DFT results

ScWMo4 (space group C2/m) | r²SCAN | shortest Mo–Mo bond length 2.64 Å | first-neighbor distance r(W–Mo) 2.78 Å | first-neighbor distance r(Sc–Mo) 2.83 Å
Sc4RuRh3 (space group I4/mmm) | r²SCAN | density of states at the Fermi level 0.30 per eV per atom
PdAgRbF₅ (space group Imma) | r²SCAN | plasma frequency ωp 1.24 eV | r.m.s. Fermi speed 2.09 ×10⁵ m/s | ρ0λ product 80.1 ×10⁻¹⁶ Ω m² | ħω_p,min 0.27 eV | ωp,max 1.66 eV | ρ × λ (best axis) 50.6 ×10⁻¹⁶ Ω m²
GaMnRbF₆ (space group P312) | r2SCAN+U | ∂Eg/∂p 3.4 meV/GPa | computed ∂Eg/∂(ln V) -0.11 eV | computed aV (lowest direct gap) -0.15 eV | fractional change in magnetic moment per fractional change in volume 0.00 | bulk modulus B 32.6 GPa
Sn₃Rb₄Cl₁₀ (space group I4/mmm) | r2SCAN+rVV10 | average volume per atom 33.9 Å³ per atom
Dy5Bi3 (space group Pnma) | r2SCAN+rVV10 | first-neighbor distance r(Dy–Bi) 3.07 Å
CuSrSbOSe₂ (space group P2₁/m) | r²SCAN | occupation n_3d per Cu atom 9.8 | centroid of the occupied Cu 3d PDOS (E_VBM = 0) -1.73 eV | occupation n_5s per Sb atom 1.7 | centroid of the occupied Sb 5s PDOS (E_VBM = 0) -8.15 eV | occupation n_5p per Sb atom 1.9 | centroid of the occupied Sb 5p PDOS (E_VBM = 0) -4.23 eV
Pb₃Fe₂P₄O₁₆ (space group P2₁/c) | r2SCAN+U | m*_DOS (electrons) 19 m_e | effective density of states in the conduction band at 300 K 2e+21 cm⁻³ | energy separation to the next conduction band of the same spin 0.00 eV | mh* 7.2 m_e | m*_DOS,h 7.5 m_e | valence band effective density of states Nv at 300 K 5.1e+20 cm⁻³